Simulation summary

At the HISS level, V_O near the interface of HfO2/SiO2 on Si0.75Ge0.25(001) pseudomorphically strained to Si (at a depth of 0.9 Å in a-SiO2 from interface 1, its boundary with the upper Si0.75Ge0.25(001) surface) (remark: one site in one model; shallow levels aren't counted) shows a stable charge across the gap of Si0.75Ge0.25 of 0.00 e.

According to HSE, a Si dangling bond (backed by three O) with added F near the interface of SiO2 on Si0.75Ge0.25(001) strained to Si (3.6 angstroms inside the SiO2 (amorphous) from interface 2) (remark: one site in one model; shallow levels aren't counted; a lower structure may be missing) has a stable charge across the gap of Si0.75Ge0.25 of 0.00 e.